## rhombohedral Zr3ON [No. 155]
HSE06 results
remark: doubtful: it includes the strain energy of another functional's geometry
ΔHf: -1.9 eV atom⁻¹

## orthorhombic In2CoSr [No. 63]
r²SCAN results
ΔHf: -0.2 eV atom⁻¹